Simulation summary

Li7In2 [P-3m1], (10-11) facet / r²SCAN / specific surface energy: 0.6 J/m²
Pb2CdTeO6 [C2/c], (11-1) facet / r²SCAN / specific surface energy: 0.7 J/m²
BeZnSi2P4 [I-42m], (103) facet / r²SCAN / specific surface energy: 1.2 J/m²
ZnBeSe2 [P-4m2], (100) surface / r²SCAN / specific surface energy: 0.5 J/m²
Rb2Hg3Sn2S8 [P21/c], (001) facet / r2SCAN+rVV10 / specific surface energy: 0.2 J/m²
Ca4TiN4 [P-1], (10-1) surface / r2SCAN+rVV10 / specific surface energy: 1.3 J/m²
TaRu2 [I4/mmm], (103) surface / r²SCAN / specific surface energy: 2.4 J/m²
sulvanite-type Cu3TaS4 [P-43m], (100) surface / r²SCAN / specific surface energy: 0.5 J/m²